- diplatinum silicide (I4/mmm), neutral V_Pt, 24-atom cell, Pt-rich: GGA-PBE (remark: doubtful: it includes the strain energy of another functional's geometry) defect formation enthalpy ΔHf 1.52 eV